Relaxed structures from a DFT study of C on Si's site near the interface of SiO2 on 4H-SiC(11-20)

They can include metastable forms and reference structures, such as a clean host or a free molecule. Learned potentials proposed many of the starting structures, and made any amorphous part.

A periodic cell (C81H4O57Si105, charge +2), relaxed in r2SCAN:
247
Lattice="10.6618 0 0 0 10.0772 0 0.455 0.5969 26.1351" pbc="T T T"
C 8.136 2.078 0.51
C 6.537 9.472 0.506
Si 2.84 0.196 0.618
C 2.851 2.088 0.584
C 4.536 7.087 0.639
Si 6.343 7.588 0.629
Si 8.218 0.193 0.694
Si 4.57 5.193 0.723
Si 1.033 2.57 0.752
Si 6.343 2.695 0.759
C 0.937 4.466 0.78
C 6.335 4.57 0.809
C 10.059 7.129 0.836
Si 1.152 7.733 0.835
Si 9.924 5.223 0.867
C 1.195 9.558 1.01
Si 5.51 0.138 2.146
C 5.482 2.021 2.25
Si 3.712 2.668 2.191
Si 9.021 2.693 2.165
C 3.691 4.555 2.244
C 7.247 7.087 2.209
Si 3.721 7.706 2.239
C 3.718 9.605 2.194
C 9.029 9.639 2.235
Si 0.133 0.185 2.311
C 0.127 2.045 2.27
C 9.01 4.567 2.316
Si 1.911 5.147 2.278
Si 7.238 5.195 2.314
C 1.963 7.048 2.328
Si 9.002 7.758 2.271
C 2.806 2.054 3.737
C 8.136 2.065 3.732
C 6.367 9.597 3.723
Si 2.83 0.165 3.76
Si 8.129 0.183 3.778
Si 1.026 2.679 3.804
Si 6.356 2.669 3.792
C 1.023 4.561 3.817
C 6.346 4.559 3.818
Si 4.575 5.19 3.794
Si 9.909 5.191 3.833
C 4.6 7.089 3.77
C 9.915 7.097 3.776
Si 1.038 7.705 3.824
Si 6.368 7.714 3.769
C 1.054 9.592 3.819
Si 0.135 0.169 5.346
Si 5.472 0.161 5.295
C 0.135 2.055 5.33
C 5.469 2.051 5.316
Si 3.691 2.677 5.303
Si 9.021 2.685 5.309
C 3.69 4.566 5.323
C 9.019 4.571 5.346
Si 1.918 5.195 5.349
Si 7.242 5.198 5.346
C 1.923 7.089 5.343
C 7.252 7.095 5.306
Si 3.7 7.717 5.315
Si 9.023 7.723 5.327
C 3.7 9.606 5.299
C 9.02 9.614 5.306
Si 2.805 0.166 6.849
C 2.799 2.058 6.837
C 8.129 2.06 6.843
C 4.586 7.096 6.843
Si 6.36 7.722 6.85
C 6.357 9.609 6.835
Si 8.13 0.168 6.854
Si 1.023 2.685 6.875
Si 6.353 2.682 6.864
C 1.025 4.571 6.876
C 6.355 4.57 6.871
Si 4.581 5.2 6.864
Si 9.912 5.204 6.877
C 9.915 7.1 6.854
Si 1.03 7.721 6.876
C 1.029 9.609 6.865
C 5.461 2.061 8.397
C 10.79 2.064 8.411
Si 3.684 2.684 8.384
Si 9.015 2.689 8.396
C 3.692 4.572 8.396
C 9.022 4.576 8.401
Si 1.919 5.205 8.414
Si 7.248 5.207 8.405
C 1.921 7.101 8.401
C 7.252 7.101 8.382
Si 3.696 7.723 8.383
Si 9.025 7.728 8.396
C 3.689 9.611 8.383
C 9.017 9.616 8.387
Si 5.464 10.244 8.386
Si 10.791 10.25 8.408
C 2.788 2.059 9.909
C 8.121 2.066 9.931
Si 6.346 2.69 9.944
C 1.03 4.578 9.949
C 6.361 4.577 9.941
Si 4.586 5.206 9.933
Si 9.918 5.211 9.934
C 4.592 7.099 9.904
C 9.923 7.105 9.925
Si 1.032 7.731 9.939
Si 6.367 7.728 9.922
C 1.016 9.622 9.939
C 6.349 9.617 9.924
Si 2.793 10.245 9.926
Si 8.124 10.249 9.929
Si 1.015 2.693 9.958
Si 3.668 2.686 11.439
C 7.281 7.107 11.448
Si 3.704 7.718 11.435
C 5.444 2.069 11.488
C 10.773 2.085 11.519
Si 9.002 2.698 11.47
C 3.697 4.567 11.466
C 9.035 4.583 11.465
Si 1.931 5.216 11.485
Si 7.259 5.212 11.472
C 1.93 7.109 11.465
Si 9.052 7.74 11.468
C 3.68 9.607 11.463
C 9.008 9.627 11.462
Si 5.445 10.254 11.464
Si 10.782 10.264 11.486
C 2.738 2.042 12.922
C 4.65 7.045 12.905
C 8.081 2.053 13.007
Si 6.329 2.698 13.036
C 6.378 4.576 13.028
Si 4.599 5.168 13.008
Si 9.952 5.24 12.981
C 9.953 7.123 13.011
Si 6.387 7.743 12.963
Si 1.073 7.752 13.018
C 1 9.629 13.019
C 6.308 9.636 12.997
Si 2.767 10.241 12.997
Si 8.088 10.234 12.999
Si 1.016 2.736 13.068
C 1.082 4.63 13.057
Si 3.555 2.612 14.447
Si 3.861 7.685 14.406
Si 8.974 2.744 14.452
C 9.041 4.623 14.488
Si 7.293 5.307 14.506
C 2.077 7.222 14.536
C 7.262 7.167 14.512
Si 9.022 7.714 14.54
C 3.719 9.537 14.494
C 8.988 9.569 14.48
Si 10.7 10.228 14.526
C 5.355 2.045 14.596
C 10.722 2.048 14.593
C 3.724 4.509 14.59
Si 1.991 5.339 14.607
Si 5.464 10.222 14.594
H 8.499 9.948 15.386
H 2.868 2.095 15.646
O 4.754 7.262 15.741
O 0.965 5.076 15.837
O 3.062 9.494 15.809
O 5.476 2.709 15.877
O 6.44 5.007 15.868
Si 10.019 5.334 15.928
O 9.704 6.943 15.865
O 0.564 9.481 15.879
O 6.2 9.466 15.851
O 8.452 2.353 15.974
O 0.341 2.453 15.99
Si 4.98 4.316 15.988
Si 6.289 7.817 15.984
Si 1.784 8.418 15.968
Si 9.689 2.83 16.944
O 9.6 4.446 17.229
O 1.672 7.608 17.35
O 4.335 4.666 17.41
O 6.905 7.486 17.45
O 9.705 2.092 18.343
Si 1.732 7.857 18.941
Si 7.145 8.208 18.891
O 8.584 8.977 18.857
Si 4.534 4.329 18.968
O 5.837 9.147 19.117
O 4.089 2.811 19.215
O 3.313 8.089 19.212
O 0.633 9.018 19.27
O 6.091 4.469 19.364
O 3.65 10.473 19.723
Si 9.291 2.181 19.896
O 3.648 5.293 19.885
O 1.371 6.585 19.884
Si 4.403 9.082 19.858
Si 9.821 9.308 19.866
O 7.738 2.546 20.088
Si 3.284 1.85 20.204
O 1.703 2.161 20.165
O 7.216 7.231 20.178
O 9.644 0.719 20.451
Si 6.885 3.805 20.607
O 10.125 3.258 20.756
Si 2.421 5.762 20.814
O 9.67 8.449 21.229
Si 0.966 3.06 21.29
O 7.789 4.954 21.285
O 4.642 8.672 21.404
O 1.655 4.506 21.469
Si 7.216 6.424 21.577
O 5.852 3.358 21.749
O 3.65 2.027 21.77
O 3.054 6.641 22.026
O 5.712 6.4 22.187
Si 4.446 7.396 22.371
Si 4.953 2.375 22.622
Si 8.868 8.529 22.593
O 1.01 2.305 22.746
O 8.181 7.084 22.726
O 5.757 1.029 22.955
O 7.775 9.634 22.964
O 10.069 8.958 23.689
Si 7.061 0.725 23.819
O 8.067 1.994 23.922
O 4.431 7.929 23.899
O 4.563 3.029 24.031
Si 0.879 3.08 24.15
O 10.065 3.73 24.103
O 2.202 4.014 24.363
O 7.623 4.542 24.429
Si 8.649 3.271 24.738
C 9.911 9.077 24.96
Si 3.63 3.709 25.127
O 6.514 10.402 25.309
O 7.436 7.375 25.438
Si 3.958 8.381 25.352
O 4.274 5.143 25.549
Si 7.778 5.762 25.511
O 3.874 10.025 25.474
O 9.583 10.194 25.478
O 0.834 2.315 25.603
O 2.408 7.872 25.618
O 10.143 7.986 25.568
H 6.039 2.838 25.726
O 9.383 5.625 25.745
H 1.863 5.499 26.03

A periodic cell (C81H4O57Si105), relaxed in r2SCAN:
247
Lattice="10.6618 0 0 0 10.0772 0 0.455 0.5969 26.1351" pbc="T T T"
C 8.133 2.07 0.505
C 6.532 9.469 0.527
Si 2.735 0.127 0.638
C 2.821 2.064 0.584
Si 6.337 7.584 0.645
Si 8.221 0.175 0.705
Si 4.569 5.18 0.739
C 4.542 7.066 0.655
Si 1.017 2.571 0.765
Si 6.342 2.682 0.767
C 0.94 4.467 0.797
C 6.337 4.558 0.826
Si 1.145 7.809 0.846
C 1.073 9.575 0.83
Si 9.934 5.227 0.88
C 10.061 7.118 0.862
Si 0.185 0.124 2.237
Si 5.487 0.118 2.155
Si 3.697 2.644 2.18
Si 9.034 2.673 2.167
C 7.247 7.076 2.222
Si 3.706 7.706 2.247
C 3.724 9.601 2.189
C 9.033 9.629 2.241
C 0.126 2.019 2.274
C 5.476 2.007 2.253
C 3.688 4.535 2.252
C 9.011 4.553 2.323
Si 1.912 5.16 2.284
Si 7.242 5.185 2.325
C 1.959 7.037 2.326
Si 9.005 7.755 2.277
Si 2.817 0.138 3.747
C 2.804 2.036 3.741
C 8.134 2.051 3.736
C 6.374 9.588 3.732
Si 8.138 0.165 3.772
Si 1.021 2.657 3.796
Si 6.354 2.653 3.788
C 1.024 4.544 3.823
C 6.345 4.544 3.826
Si 4.573 5.178 3.792
Si 9.915 5.18 3.833
C 4.6 7.076 3.778
C 9.916 7.085 3.786
Si 1.045 7.708 3.815
Si 6.364 7.706 3.772
C 1.036 9.591 3.822
Si 0.148 0.146 5.333
Si 5.47 0.143 5.289
C 0.135 2.04 5.335
C 5.467 2.036 5.32
Si 3.687 2.66 5.295
Si 9.024 2.668 5.304
C 3.689 4.55 5.327
Si 1.916 5.184 5.345
Si 7.244 5.184 5.346
C 1.922 7.076 5.349
C 7.253 7.081 5.313
Si 3.698 7.704 5.313
Si 9.027 7.712 5.324
C 3.698 9.591 5.302
C 9.025 9.6 5.312
C 9.02 4.555 5.351
C 2.799 2.043 6.84
C 8.13 2.045 6.847
C 4.587 7.081 6.848
Si 6.361 7.708 6.848
C 6.357 9.595 6.839
Si 2.804 10.225 6.844
Si 8.133 10.228 6.848
Si 1.022 2.668 6.87
Si 6.352 2.666 6.86
C 1.026 4.556 6.881
C 6.355 4.555 6.876
Si 4.58 5.186 6.861
Si 9.914 5.189 6.875
C 9.917 7.086 6.861
Si 1.033 7.71 6.873
C 1.026 9.597 6.878
C 5.462 2.046 8.401
C 10.792 2.05 8.415
Si 3.684 2.668 8.381
Si 9.017 2.673 8.393
C 3.693 4.557 8.399
C 9.024 4.561 8.404
Si 1.919 5.191 8.411
Si 7.249 5.191 8.404
C 1.922 7.086 8.407
C 7.253 7.087 8.387
Si 3.698 7.708 8.381
Si 9.028 7.714 8.394
C 3.69 9.596 8.387
C 9.018 9.602 8.391
Si 5.465 10.228 8.383
Si 10.796 10.232 8.406
C 2.79 2.044 9.912
C 8.122 2.052 9.933
Si 6.346 2.673 9.944
C 6.362 4.562 9.943
Si 4.587 5.19 9.932
Si 9.919 5.196 9.931
C 4.594 7.084 9.908
C 9.925 7.091 9.929
Si 1.035 7.717 9.938
Si 6.368 7.714 9.92
C 1.016 9.608 9.948
C 6.349 9.604 9.927
Si 2.794 10.229 9.925
Si 8.126 10.234 9.926
Si 1.016 2.676 9.957
C 1.032 4.564 9.953
Si 3.67 2.669 11.442
Si 3.706 7.703 11.435
C 5.446 2.056 11.491
C 10.775 2.07 11.521
Si 9.005 2.681 11.469
C 3.698 4.551 11.469
C 9.036 4.569 11.465
Si 1.932 5.2 11.485
Si 7.259 5.197 11.471
C 1.931 7.094 11.469
C 7.282 7.094 11.451
Si 9.052 7.726 11.466
C 3.68 9.593 11.465
C 9.009 9.612 11.465
Si 5.445 10.241 11.463
Si 10.785 10.248 11.486
C 2.737 2.027 12.925
C 4.651 7.029 12.907
C 8.084 2.041 13.001
Si 6.331 2.682 13.047
C 6.38 4.564 13.028
Si 4.599 5.152 13.009
Si 9.952 5.225 12.976
C 9.954 7.108 13.012
Si 1.074 7.737 13.018
Si 6.385 7.733 12.96
C 1 9.613 13.024
C 6.307 9.624 12.998
Si 2.767 10.225 12.998
Si 8.085 10.221 12.996
Si 1.02 2.718 13.07
C 1.082 4.615 13.059
Si 3.566 2.59 14.449
Si 8.973 2.729 14.444
Si 3.857 7.675 14.402
C 9.04 4.609 14.486
Si 7.29 5.296 14.502
C 2.075 7.202 14.539
C 7.262 7.157 14.51
Si 9.021 7.701 14.534
C 3.723 9.517 14.488
C 8.988 9.555 14.479
Si 10.698 10.214 14.524
C 5.355 2.037 14.579
C 10.718 2.033 14.594
C 3.724 4.494 14.592
Si 1.992 5.322 14.606
Si 5.449 10.219 14.589
H 8.496 9.931 15.383
H 2.866 2.081 15.644
O 4.754 7.255 15.74
O 0.962 5.056 15.838
O 3.06 9.474 15.815
O 6.197 9.461 15.847
O 5.462 2.697 15.895
O 6.441 5.004 15.868
Si 10.017 5.318 15.92
O 9.701 6.928 15.864
O 0.561 9.464 15.88
O 8.441 2.344 15.966
O 0.331 2.434 16.003
Si 4.986 4.294 15.987
Si 6.288 7.813 15.975
Si 1.784 8.403 15.962
Si 9.673 2.818 16.939
O 9.593 4.436 17.226
O 4.348 4.669 17.41
O 6.91 7.487 17.445
O 1.664 7.6 17.351
O 9.661 2.086 18.343
Si 1.726 7.867 18.938
Si 7.15 8.195 18.892
O 8.583 8.979 18.866
Si 4.54 4.35 18.97
O 5.843 9.128 19.13
O 4.04 2.858 19.247
O 3.301 8.119 19.209
O 0.625 9.025 19.266
O 6.1 4.448 19.367
O 3.698 10.5 19.693
Si 9.283 2.185 19.904
O 3.685 5.362 19.866
O 1.375 6.594 19.882
Si 4.405 9.09 19.866
Si 9.818 9.311 19.879
O 7.732 2.539 20.132
Si 3.282 1.848 20.222
O 1.692 2.113 20.185
O 7.233 7.206 20.166
O 9.648 0.726 20.455
Si 6.869 3.799 20.636
O 10.137 3.274 20.726
Si 2.441 5.777 20.802
O 9.677 8.453 21.238
Si 0.969 3.056 21.287
O 7.773 4.949 21.309
O 1.694 4.492 21.41
O 4.618 8.685 21.414
Si 7.216 6.431 21.587
O 3.649 1.987 21.785
O 5.808 3.363 21.751
O 3.05 6.65 22.026
O 5.705 6.421 22.172
Si 4.437 7.41 22.394
Si 4.945 2.358 22.648
Si 8.891 8.539 22.62
O 8.182 7.098 22.721
O 1.003 2.343 22.75
O 5.782 1.029 22.951
O 7.8 9.652 22.962
O 10.099 8.929 23.699
Si 7.082 0.737 23.837
O 8.062 2.028 23.898
O 4.428 7.919 23.916
O 4.544 3.009 24.044
O 10.032 3.783 24.026
Si 0.858 3.156 24.145
O 2.215 4.047 24.332
O 7.61 4.559 24.436
Si 8.652 3.293 24.736
C 9.916 9.078 24.979
Si 3.611 3.692 25.153
O 6.535 10.411 25.315
Si 3.943 8.363 25.386
O 9.481 10.184 25.427
Si 7.779 5.76 25.538
O 7.441 7.372 25.451
O 3.898 9.996 25.505
O 0.756 2.44 25.592
O 4.289 5.118 25.558
O 10.149 7.999 25.598
H 6.034 2.842 25.732
O 2.42 7.819 25.657
O 9.386 5.61 25.758
H 1.868 5.512 26.054

A periodic cell (C81H4O57Si105, charge -1, net moment 1 μB), relaxed in r2SCAN:
247
Lattice="10.6618 0 0 0 10.0772 0 0.455 0.5969 26.1351" pbc="T T T"
C 8.091 2.198 0.536
Si 2.816 0.207 0.634
Si 8.113 0.277 0.617
C 2.833 2.112 0.596
C 10.015 7.198 0.582
Si 4.548 5.229 0.711
C 4.528 7.121 0.657
Si 6.313 7.679 0.669
Si 1.102 7.816 0.746
C 6.403 9.562 0.664
Si 1.021 2.63 0.769
Si 6.323 2.767 0.774
C 0.917 4.527 0.766
C 6.301 4.634 0.833
Si 9.907 5.325 0.799
C 1.17 9.617 0.981
Si 9.003 2.766 2.133
Si 9.018 7.813 2.126
Si 5.46 0.182 2.178
Si 3.691 2.71 2.187
C 3.658 4.598 2.236
C 7.253 7.137 2.212
Si 3.676 7.754 2.227
C 3.692 9.654 2.212
C 9.02 9.693 2.159
Si 0.12 0.224 2.276
C 0.107 2.099 2.277
C 5.452 2.076 2.268
C 9.013 4.649 2.295
Si 1.884 5.222 2.258
Si 7.233 5.258 2.306
C 1.914 7.107 2.29
Si 2.794 0.2 3.748
Si 8.128 0.217 3.718
C 2.785 2.096 3.746
C 8.127 2.113 3.722
C 9.898 7.157 3.718
Si 6.365 7.764 3.75
C 6.36 9.646 3.74
Si 1.006 2.725 3.793
Si 6.344 2.713 3.78
C 1.009 4.609 3.811
C 6.336 4.605 3.817
Si 4.561 5.235 3.772
Si 9.901 5.255 3.8
C 4.587 7.133 3.761
Si 1.02 7.763 3.784
C 1.017 9.649 3.817
Si 0.13 0.201 5.328
Si 5.466 0.195 5.287
C 0.124 2.095 5.334
C 5.459 2.089 5.322
Si 3.68 2.713 5.291
Si 9.012 2.723 5.286
C 3.68 4.604 5.319
C 9.012 4.614 5.333
Si 1.907 5.239 5.328
Si 7.234 5.239 5.331
C 1.91 7.132 5.327
C 7.243 7.134 5.302
Si 3.69 7.755 5.296
Si 9.016 7.768 5.274
C 3.688 9.645 5.299
C 9.011 9.657 5.285
Si 2.798 0.194 6.839
Si 8.126 0.198 6.829
C 2.793 2.09 6.841
C 8.125 2.094 6.84
C 4.579 7.128 6.839
C 9.908 7.135 6.831
Si 6.356 7.754 6.836
C 6.35 9.642 6.839
Si 1.016 2.716 6.865
Si 6.347 2.713 6.854
C 1.02 4.605 6.873
C 6.35 4.603 6.871
Si 4.574 5.232 6.851
Si 9.906 5.238 6.856
Si 1.025 7.756 6.855
C 1.019 9.644 6.869
Si 5.463 0.191 8.38
Si 10.792 0.195 8.399
C 5.46 2.086 8.401
C 10.789 2.09 8.415
Si 3.681 2.708 8.379
Si 9.013 2.713 8.386
C 3.689 4.598 8.398
C 9.021 4.603 8.397
Si 1.914 5.231 8.404
Si 7.244 5.231 8.397
C 1.916 7.127 8.397
C 7.249 7.127 8.38
Si 3.694 7.747 8.375
Si 9.024 7.753 8.374
C 3.686 9.636 8.385
C 9.014 9.642 8.379
C 2.79 2.078 9.915
C 8.123 2.085 9.932
Si 6.346 2.706 9.942
C 6.362 4.595 9.943
Si 4.585 5.223 9.933
Si 9.917 5.228 9.926
C 4.591 7.117 9.906
C 9.923 7.125 9.918
Si 1.034 7.749 9.933
Si 6.368 7.747 9.915
C 1.015 9.641 9.944
C 6.348 9.636 9.925
Si 2.794 10.261 9.924
Si 8.126 10.266 9.919
Si 1.016 2.71 9.957
C 1.031 4.598 9.952
Si 3.672 2.696 11.446
C 7.283 7.12 11.448
Si 3.708 7.728 11.439
C 5.449 2.082 11.491
C 10.778 2.097 11.524
Si 9.007 2.707 11.471
C 3.7 4.578 11.477
C 9.038 4.596 11.467
Si 1.932 5.226 11.488
Si 7.259 5.223 11.473
C 1.932 7.12 11.468
Si 9.054 7.75 11.462
C 3.682 9.619 11.466
C 9.011 9.638 11.461
Si 5.448 10.266 11.463
Si 10.787 10.273 11.486
C 2.742 2.049 12.93
C 4.654 7.049 12.915
C 8.091 2.059 13.008
Si 6.337 2.7 13.047
C 6.383 4.583 13.034
Si 4.602 5.171 13.025
Si 9.953 5.242 12.985
C 9.959 7.125 13.011
Si 6.39 7.75 12.962
Si 1.08 7.755 13.024
C 1.004 9.631 13.024
C 6.311 9.64 12.997
Si 2.771 10.245 13.003
Si 8.09 10.238 12.997
Si 1.023 2.737 13.077
C 1.086 4.635 13.065
Si 3.868 7.691 14.42
Si 3.575 2.604 14.456
Si 8.979 2.738 14.461
C 9.039 4.618 14.496
Si 7.287 5.309 14.516
C 2.083 7.216 14.549
C 7.269 7.169 14.51
Si 9.028 7.707 14.54
C 3.727 9.532 14.495
C 8.994 9.565 14.479
Si 10.704 10.224 14.528
C 5.364 2.047 14.572
C 10.725 2.044 14.603
C 3.733 4.507 14.623
Si 1.998 5.335 14.621
Si 5.456 10.23 14.59
H 8.501 9.943 15.382
H 2.882 2.083 15.65
O 0.964 5.058 15.845
O 4.776 7.279 15.757
O 3.065 9.489 15.822
O 6.212 9.48 15.846
O 5.492 2.689 15.888
O 6.436 5.016 15.882
Si 10.017 5.309 15.938
O 9.708 6.923 15.864
O 0.565 9.469 15.881
O 8.455 2.338 15.98
O 0.342 2.43 16.014
Si 4.999 4.274 16.034
Si 6.318 7.834 15.99
Si 1.792 8.414 15.983
Si 9.687 2.788 16.973
O 9.607 4.412 17.24
O 7.017 7.503 17.419
O 1.677 7.604 17.362
O 4.389 4.539 17.491
O 9.686 2.016 18.355
Si 1.806 7.708 18.97
Si 7.203 8.022 18.964
Si 4.609 4.178 19.054
O 3.391 7.954 19.195
O 8.687 8.652 19.189
O 5.939 9.019 19.166
O 3.983 2.752 19.385
O 6.184 4.136 19.372
O 0.709 8.795 19.46
O 3.775 10.356 19.609
O 1.494 6.34 19.787
Si 9.376 2.01 19.947
Si 4.476 8.952 19.857
O 3.87 5.269 19.966
O 7.049 6.875 20.075
O 7.833 2.325 20.228
Si 9.937 9.073 20.171
Si 3.385 1.623 20.354
O 1.787 1.834 20.376
O 9.773 0.559 20.477
O 10.25 3.122 20.719
Si 6.914 3.554 20.707
Si 2.539 5.618 20.81
Si 1.051 2.887 21.349
O 1.834 4.3 21.397
O 7.738 4.771 21.364
O 4.652 8.561 21.408
Si 7.103 6.238 21.567
O 9.95 8.347 21.619
O 5.825 3.116 21.778
O 3.865 1.556 21.887
O 3.003 6.584 22.031
O 5.607 6.236 22.196
Si 4.413 7.312 22.408
O 8.019 7.017 22.615
Si 5.14 2.042 22.777
O 1.012 2.261 22.842
Si 8.972 8.271 22.918
O 8.133 9.598 23.103
O 6.108 0.852 23.155
O 8.049 2.206 23.856
O 4.421 7.891 23.908
Si 7.505 0.657 24.147
O 4.553 2.853 24.053
O 10.094 3.853 24.089
Si 0.866 3.124 24.196
O 9.701 7.741 24.316
O 2.242 4.001 24.354
O 7.579 4.66 24.409
Si 8.65 3.406 24.732
O 0.517 9.232 24.965
Si 3.67 3.656 25.117
C 10.401 8.344 25.262
O 8.883 10.435 25.264
Si 3.969 8.395 25.366
O 4.321 5.105 25.523
Si 7.721 5.837 25.528
O 7.373 7.442 25.477
O 3.826 10.028 25.474
O 6.41 10.52 25.462
O 0.778 2.401 25.647
H 6.01 2.931 25.745
O 2.489 7.784 25.676
O 9.312 5.594 25.762
H 1.883 5.535 26.028

A periodic cell (C81H4O57Si105, charge -2), relaxed in r2SCAN:
247
Lattice="10.6618 0 0 0 10.0772 0 0.455 0.5969 26.1351" pbc="T T T"
C 6.637 9.488 0.517
Si 2.758 0.147 0.6
C 2.84 2.072 0.59
C 8.159 2.12 0.555
C 4.585 7.09 0.64
Si 6.417 7.604 0.637
Si 8.347 0.214 0.711
Si 4.616 5.194 0.716
C 0.966 9.589 0.726
Si 1.055 2.675 0.797
Si 6.386 2.717 0.774
C 0.968 4.529 0.803
C 6.368 4.585 0.829
Si 1.023 7.685 0.784
Si 9.941 5.346 0.855
C 10.046 7.095 0.925
Si 5.529 0.14 2.121
Si 3.728 2.671 2.176
Si 9.043 2.727 2.167
C 3.705 4.566 2.24
C 7.274 7.097 2.249
Si 3.727 7.72 2.219
Si 9.075 7.734 2.241
C 3.712 9.625 2.163
Si 0.147 0.162 2.278
C 5.498 2.032 2.261
C 0.15 2.055 2.284
C 9.034 4.584 2.334
Si 1.925 5.218 2.265
Si 7.275 5.213 2.319
C 1.982 7.101 2.31
C 9.05 9.644 2.308
Si 2.84 0.168 3.735
C 2.823 2.064 3.746
C 6.374 9.609 3.737
Si 8.147 0.182 3.785
C 8.151 2.072 3.756
Si 1.04 2.697 3.794
Si 6.375 2.678 3.787
C 1.042 4.582 3.822
C 6.361 4.567 3.833
Si 4.594 5.204 3.777
Si 9.925 5.228 3.823
C 4.617 7.103 3.777
Si 1.044 7.718 3.799
Si 6.39 7.723 3.763
C 1.065 9.613 3.797
C 9.921 7.12 3.859
Si 0.157 0.17 5.318
Si 5.484 0.165 5.283
C 0.151 2.066 5.339
C 5.481 2.058 5.33
Si 3.705 2.686 5.291
Si 9.034 2.695 5.303
C 3.704 4.576 5.328
Si 1.93 5.211 5.336
Si 7.26 5.208 5.342
C 7.264 7.104 5.332
Si 3.712 7.724 5.301
Si 9.041 7.734 5.349
C 3.711 9.614 5.301
C 9.034 9.626 5.34
C 9.036 4.579 5.363
C 1.937 7.104 5.351
Si 2.816 0.168 6.835
C 2.812 2.064 6.844
Si 6.373 7.727 6.848
C 6.368 9.617 6.847
Si 8.145 0.174 6.856
C 8.142 2.068 6.861
Si 1.034 2.691 6.866
Si 6.365 2.687 6.86
C 1.04 4.579 6.885
C 6.367 4.576 6.884
Si 4.593 5.207 6.855
Si 9.924 5.212 6.877
C 4.597 7.102 6.853
C 9.929 7.107 6.897
Si 1.043 7.727 6.868
C 1.039 9.618 6.871
C 5.472 2.064 8.408
C 10.802 2.068 8.42
Si 3.695 2.686 8.379
Si 9.026 2.692 8.396
C 3.704 4.575 8.404
C 9.035 4.579 8.417
Si 1.929 5.209 8.409
Si 7.259 5.209 8.405
C 1.933 7.105 8.414
C 7.263 7.105 8.399
Si 3.708 7.725 8.379
Si 9.039 7.731 8.408
C 3.699 9.614 8.388
C 9.028 9.62 8.407
Si 5.475 10.246 8.381
Si 10.806 10.25 8.399
C 2.799 2.059 9.917
C 8.131 2.067 9.944
Si 6.355 2.688 9.946
Si 4.595 5.204 9.934
Si 9.928 5.21 9.938
C 4.602 7.099 9.914
C 9.934 7.106 9.949
Si 1.044 7.73 9.941
Si 6.377 7.728 9.922
C 1.025 9.623 9.948
C 6.357 9.618 9.932
Si 2.804 10.243 9.922
Si 8.135 10.248 9.932
Si 1.025 2.691 9.958
C 1.041 4.579 9.959
C 6.371 4.577 9.951
Si 3.677 2.681 11.445
Si 3.714 7.714 11.437
C 5.453 2.067 11.496
C 10.782 2.082 11.528
Si 9.012 2.693 11.476
C 3.706 4.563 11.476
C 9.044 4.581 11.476
Si 1.939 5.211 11.49
Si 7.266 5.208 11.476
C 1.939 7.106 11.476
C 7.289 7.106 11.456
Si 9.061 7.737 11.477
C 3.687 9.604 11.468
C 9.016 9.624 11.475
Si 5.452 10.252 11.464
Si 10.792 10.259 11.485
C 2.743 2.037 12.929
C 4.656 7.037 12.913
C 8.092 2.049 13.012
C 6.386 4.572 13.034
Si 4.605 5.16 13.019
Si 9.957 5.233 12.988
C 9.962 7.115 13.024
Si 1.081 7.745 13.025
Si 6.392 7.739 12.963
C 1.005 9.621 13.023
C 6.313 9.63 12.999
Si 2.771 10.234 12.999
Si 8.091 10.229 13.003
Si 1.025 2.727 13.077
Si 6.338 2.689 13.05
C 1.089 4.624 13.066
Si 3.86 7.682 14.408
Si 3.574 2.596 14.453
Si 8.979 2.734 14.46
C 9.042 4.613 14.496
Si 7.291 5.301 14.511
C 2.08 7.208 14.546
C 7.267 7.16 14.508
Si 9.026 7.702 14.547
C 3.724 9.523 14.49
C 8.993 9.559 14.486
Si 10.703 10.221 14.523
C 5.361 2.039 14.577
C 10.724 2.039 14.602
C 3.732 4.498 14.607
Si 1.998 5.328 14.616
Si 5.452 10.221 14.588
H 8.507 9.936 15.393
H 2.876 2.082 15.646
O 4.761 7.262 15.74
O 0.965 5.052 15.842
O 3.066 9.479 15.819
O 6.202 9.466 15.84
O 5.473 2.687 15.894
O 6.439 5 15.872
Si 10.019 5.309 15.937
O 9.704 6.92 15.871
O 0.57 9.475 15.873
O 8.45 2.339 15.977
O 0.336 2.425 16.014
Si 4.991 4.28 16.016
Si 6.298 7.818 15.978
Si 1.787 8.409 15.979
Si 9.679 2.792 16.972
O 9.603 4.416 17.235
O 4.352 4.606 17.442
O 6.951 7.466 17.409
O 1.636 7.605 17.352
O 9.663 2.043 18.36
Si 7.125 8.107 18.912
Si 4.533 4.322 19.025
Si 1.653 7.822 18.961
O 8.541 8.891 18.972
O 5.796 9.021 19.079
O 3.219 8.106 19.235
O 0.538 8.93 19.32
O 3.942 2.884 19.36
O 6.101 4.325 19.373
O 3.773 10.487 19.577
O 1.342 6.475 19.804
Si 4.377 9.04 19.848
Si 9.301 2.092 19.944
O 3.728 5.424 19.853
O 7.103 7.027 20.084
Si 9.755 9.169 20.057
O 7.76 2.483 20.159
Si 3.318 1.744 20.292
O 1.721 1.94 20.288
O 9.636 0.64 20.496
O 10.183 3.195 20.717
Si 6.869 3.722 20.675
Si 2.432 5.748 20.772
Si 1.005 2.979 21.302
O 1.779 4.393 21.325
O 7.713 4.904 21.345
O 9.637 8.296 21.36
O 4.581 8.664 21.4
Si 7.086 6.383 21.582
O 3.781 1.71 21.832
O 5.796 3.247 21.761
O 2.941 6.673 21.994
O 5.528 6.299 22.067
Si 4.359 7.375 22.371
Si 5.071 2.155 22.691
O 7.858 7.145 22.718
O 1.066 2.36 22.785
O 6.055 0.912 22.932
Si 9.134 8.187 22.956
O 8.278 9.598 23.253
Si 7.358 0.645 23.875
O 10.197 7.714 23.942
O 4.407 7.891 23.894
O 8.176 2.049 23.961
O 10.085 3.822 23.999
O 4.588 2.821 24.072
Si 0.906 3.213 24.145
O 2.311 4.042 24.308
O 7.622 4.557 24.44
O 1.083 10.21 24.491
Si 8.723 3.344 24.769
Si 3.69 3.644 25.125
O 6.621 10.438 25.326
Si 3.956 8.357 25.371
O 4.38 5.066 25.535
Si 7.833 5.779 25.518
O 7.471 7.369 25.464
O 3.913 10.001 25.495
O 0.781 2.585 25.637
C 0.594 10.295 25.58
O 2.455 7.808 25.672
O 9.895 10.441 25.689
H 6.071 2.846 25.757
O 9.399 5.487 25.787
H 1.901 5.531 26.042
